Crystal & Space group & Case & Method & Result \\
\hline
hexagonal WC & P-6m2 & - & PBEsol & (ρλ)_c 27.92 10⁻¹⁶ Ω m² \\
rock-salt ScAs & Fm-3m & -1% biaxial strain in the (001) plane & r²SCAN & (ρλ)_c 52.61 10⁻¹⁶ Ω m²; strain energy E$_{s}$ 2.967 meV per atom; average in-plane stress (tensile positive) -2.400 GPa \\
hexagonal close-packed lutetium & - & - & PBE & (ρλ)_c 5.799 10⁻¹⁶ Ω m² \\
Pt2Al3 & P-3m1 & at 20 GPa & PBEsol & (ρλ)_c 26.09 10⁻¹⁶ Ω m² \\
Cd2 Li1 P2 & I4/mmm, no. 139 & in the LiCu$_{2}$P$_{2}$ lattice & r²SCAN & (ρλ)_c 7.641 10⁻¹⁶ Ω m² \\
titanium aluminide (TiAl) & P4/mmm, no. 123 & 3/3 superlattice & PBEsol & (ρλ)_c 15.07 10⁻¹⁶ Ω m² \\
C15 ZrMo$_{2}$ & Fd-3m, no. 227 & under biaxial strain of +2.4% in the (001) plane & r²SCAN & (ρλ)_c 12.54 10⁻¹⁶ Ω m²; strain energy E$_{s}$ 15.05 meV per atom; average in-plane stress (tensile positive) 5.316 GPa \\
In5 Sn1 & R32, no. 155 & - & r²SCAN & (ρλ)_c 8.498 10⁻¹⁶ Ω m² \\
C1 N1 Ti1 W1 & P4/mmm, no. 123 & - & PBEsol & (ρλ)_c 4.915 10⁻¹⁶ Ω m² \\
Ag1 Cu2 Sn1 & P-6m2, no. 187 & - & PBEsol & (ρλ)_c 8.025 10⁻¹⁶ Ω m² \\
HfTiNbN3 & I4mm & - & r²SCAN & (ρλ)_c 88.36 10⁻¹⁶ Ω m² \\
Ca1 P2 Ru2 & I4/mmm, no. 139 & - & r²SCAN & (ρλ)_c 14.39 10⁻¹⁶ Ω m² \\
MoB2 & P6/mmm & on the lattice of VB2 & PBEsol & (ρλ)_c 4.122 10⁻¹⁶ Ω m² \\
L11 PtCu & R-3m & - & PBE & (ρλ)_c 14.85 10⁻¹⁶ Ω m² \\
Rb1 S2 & I4/mmm, no. 139 & - & PBEsol & (ρλ)_c 9.703 10⁻¹⁶ Ω m² \\
hexagonal hafnium diboride & - & uniaxial [0001] strain of -1.6% & r²SCAN & (ρλ)_c 24.72 10⁻¹⁶ Ω m²; strain energy E$_{s}$ 3.465 meV per atom; applied uniaxial stress (σ > 0 for tension) -6.852 GPa \\
α-Ti & P63/mmc & -3.6% biaxial strain in the (0001) plane & WC & (ρλ)_c 9.457 10⁻¹⁶ Ω m² \\
hexagonal titanium diboride & - & pressure: 1.5 GPa & r²SCAN & (ρλ)_c 27.65 10⁻¹⁶ Ω m² \\
NbSiAs & P4/nmm & -2% biaxial strain in the (001) plane & PBEsol & (ρλ)_c 76.42 10⁻¹⁶ Ω m²; strain energy E$_{s}$ 15.07 meV per atom; average in-plane stress (tensile positive) -7.936 GPa \\
O2 Pt1 Sn1 & R-3m, no. 166 & - & r²SCAN & (ρλ)_c 57.66 10⁻¹⁶ Ω m² \\
Al3 As1 N2 & P3m1, no. 156 & - & r2SCAN+rVV10 & (ρλ)_c 24.56 10⁻¹⁶ Ω m² \\
CaRh2P2 & I4/mmm & - & r²SCAN & (ρλ)_c 13.27 10⁻¹⁶ Ω m² \\
B1 titanium monocarbide & - & under biaxial strain of +0.8% in the (001) plane & optB88-vdW & (ρλ)_c 24.93 10⁻¹⁶ Ω m² \\
iridium dioxide (IrO$_{2}$) & P4$_{2}$/mnm, no. 136 & - & PBEsol & (ρλ)_c 15.24 10⁻¹⁶ Ω m² \\